DFT results

1. bare Cu(111) slab, reaction Ru(tmm)(CO)3 → Ru(tmm)(CO)2* + CO* (Ru(tmm)(CO)3 = tricarbonyl(trimethylenemethane)ruthenium) at a full inhibitor layer of butylamine (bound by BuNH2 → C4H10N* + ½ H2; 6.1 per nm²), 1.48 nm² supercell, gas pressure 10 Pa: transition-state theory on optB88-vdW//r2SCAN+rVV10 (remark: not checked against measurements; a surface atom is drawn up, over an unknown barrier; from a constrained structure, not a true saddle; the final products' energy is unknown; with estimated vibrations) log10 of the net rate per site in s⁻¹ at 150 °C, ignoring competing reactions -50.8, log10 of the net rate per site in s⁻¹ at 250 °C, ignoring competing reactions -41.2, log10 of the net rate per site in s⁻¹ at 350 °C, ignoring competing reactions -34.7
2. decomposition of surface-bound CF2O to surface-bound CFO and fluorine adatom on Ir(211): rev-vdW-DF2 C-F bond length in the transition state (breaking bond) 1.70 Å, magnitude of the TS imaginary frequency with the slab atoms held fixed 208 cm^-1, transition-state net Bader charge of the adsorbate -0.68 e, E_ZPE(TS) − E_ZPE(IS) -0.02 eV
3. Zn-Ti co-doped h-BN-like AlN (12.5% Zn, 12.5% Ti of cation sites), constrained to be planar, no applied stress, one SQS realization with cell contents Al36Zn6Ti6N48: r2SCAN+rVV10 Al effective coordination number 4.5, mean bond length around Al 1.946 Å, Ti effective coordination number 4.6, mean bond length around Ti 1.977 Å, Zn effective coordination number 4.7, mean bond length around Zn 2.069 Å
4. gaseous ZrCp(NMe2)3, name: (cyclopentadienyl)tris(dimethylamido)zirconium: binary-encounter-Bethe (BEB) theory on Hartree-Fock orbitals with an ωB97M-V threshold (remark: not checked against measurements; Hartree-Fock's electronic state may differ from DFT's) total ionization cross section at an incident electron energy of 50 eV 36.0 Å², total ionization cross section at an incident electron energy of 70 eV 38.3 Å², total ionization cross section at an incident electron energy of 100 eV 37.4 Å², total ionization cross section at an incident electron energy of 200 eV 29.8 Å², total ionization cross section at an incident electron energy of 500 eV 17.5 Å², total ionization cross section at an incident electron energy of 1000 eV 10.6 Å²
5. gaseous Sb(SiMe3), name: (trimethylsilyl)antimony: B2GP-PLYP-D3(BJ)//ωB97X-D3(BJ) (remark: the singlet is spin-contaminated, so the true gap is probably about twice this) Eel(S = 0) − Eel(S = 1) 0.30 eV
6. B–O hydrolysis assisted by H3PO4(aq) in borosilicate glass modeled as the B(OH)F–OSi(OH)3 cluster, microsolvated by 3 extra waters, 1 mol/L etchant, associative route: ωB97M-V/C-PCM//B3LYP-D4 (remark: this method missed its lab check) ΔG(separated reactants → reactant complex) at 25 °C 11.9 kJ mol⁻¹, first transition-state free energy referenced to the reactants at infinite separation (boron–oxygen bond formation, 25 °C) 32.5 kJ mol⁻¹, free energy of intermediate 1 (adduct) at 25 °C with respect to the separated reactants -3.0 kJ mol⁻¹, Gibbs free energy of the second intermediate (adduct) relative to the separated reactants at 25 °C 21.1 kJ mol⁻¹, TS3 free energy vs. free reactants (H transfer with B-O bond rupture, 25 °C) 54.3 kJ mol⁻¹, free energy of the product complex with respect to the isolated reactants at 25 °C 24.0 kJ mol⁻¹
7. amorphous Ta2O5 with 4.7 OH per nm², HfCl4 adsorbed on a full inhibitor layer of ethanol (bound by EtOH + OH* → C2H5O* + H2O; 4.7 per nm²), 1.27 nm² cell, gas at 10 Pa: transition-state theory on r2SCAN+rVV10 (remark: not checked against measurements; one patch of a glass that a learned potential made; the slab has a lower form; with estimated vibrations) log10(equilibrium coverage) of the molecularly adsorbed species at 250 °C, as a fraction of sites and with reactions neglected -9.3
8. gaseous RuO, name: ruthenium monoxide: ωB97X-D3(BJ) Hirshfeld charge on Ru 0.38 e, Hirshfeld charge on O -0.38 e, Hirshfeld atomic spin population of ruthenium 3.30, Hirshfeld atomic spin population of oxygen 0.70